DFT results

HSE06 on r²SCAN geometries gives an O atom (bonded to 1 In, 1 Ga and 2 Zn; 2.56 Å from the defect) at an O vacancy (charge +2; the missing O was bonded to 1 In and 2 Zn; nearest metals Zn at 1.9 Å, Zn at 2.3 Å, In at 2.4 Å, Zn at 3.3 Å and In at 3.3 Å) in amorphous phase of InGaZnO₄ (270 K/ps quench) (remark: such values missed their lab check; a learned potential made the glass) a nuclear quadrupole coupling constant C_Q of ¹⁷O of 3.59 MHz.